DFT results

Calculations on VSnS₂Se₂ (Pm, no. 6) ((100) plane strained biaxially by +1.5%) with rev-vdW-DF2 yield a cell volume per atom of 22.2 Å3/atom.
With r2SCAN-L, we obtain for InSc2Al4N7 (R3m) a theoretical lowest direct bandgap of 1.741 eV.
With SOGGA, we obtain for Au3In (Pmmn) (+2.25% biaxial strain in the (001) plane) an average DOS within approximately ±0.2 eV of the Fermi level of 0.323 states/eV per atom and an average in-plane normal stress (+ tensile, − compressive) of 2.192 GPa.
Calculations on ZrNbPt12Sb2 (I4/mmm) with DFT-r2SCAN yield a formation energy from the elements of -0.49 eV per atom.
With r2SCAN+rVV10, we obtain for Ni₂CuAuTe₈ (C2/m, no. 12) a formation energy from the elements of -0.13 eV per atom.
With PBEsol+SOC, we obtain for FeZn₆Ga₆ (C2/m, no. 12) an average DOS within approximately ±0.4 eV of the Fermi level of 0.449 states/eV per atom, a largest atomic spin magnetic moment of 0.911 μB and a largest single-atom μ_orb (magnitude) of 0.053 μB.
Calculations on Hf₆SiGe₅ (C2, no. 5) with DFT-PBEsol yield a cell volume per atom of 17.5 Å3/atom.
Calculations on ordered HgTe₀.₅S₀.₅ (P1, no. 1) with DFT-r2SCAN yield a theoretical bandgap energy of 0.87 eV.
With PET-OMat-S (machine-learned potential), we obtain for Sc5As4Te (Immm) (remark: without LO-TO splitting) a top zone-centre optical mode of 274 cm-1.
With DFT-HSE06, we obtain for MgCdSSe (R3m, no. 160) (uniaxially strained by +0.75% along [0001]) a cell length a of 4.172 angstrom, a cell parameter along the c axis of 41.24 angstrom, a calculated density of 3.971 g/cm3, a nearest-neighbor distance averaged over all atoms of 2.533 angstrom, a smallest first-neighbour distance of magnesium of 2.455 angstrom and a maximum distance from Mg to its first-shell neighbors of 2.583 angstrom.
With BLYP, we obtain for β-lithium nitride (shear strain of +3% between the [112̄0] and [11̄00] directions) an electron effective mass m* of 0.39 m_0.
Calculations on half-Heusler TiNiGe (F-43m) (+2.4% uniaxial strain along [111]) with HLE16 yield a theoretical lowest direct bandgap of 0.820 eV.
Calculations on Bi₄SSeTe₄ (R3m, no. 160) (uniaxially strained by -2% along [112̄0]) with DFT-HSE06 yield a theoretical bandgap energy of 0.51 eV.
With DFT-HSE06, we obtain for CmPt₂ (Fd3̄m, no. 227) (uniaxially strained by -1% along [111]) a theoretical bandgap energy of 0.00 eV.
Calculations on Ca₃Au₂AgTl₃ (P6̄2m, no. 189) with DFT (LDA) (remark: doubtful) yield an average DOS within approximately ±0.2 eV of the Fermi level of 0.559 states/eV per atom.
With mBEEF, we obtain for NbAg₃ (Fm3̄m, no. 225) an average DOS within approximately ±0.2 eV of the Fermi level of 0.436 states/eV per atom and an average Fermi velocity of 4.051 10⁵ m/s.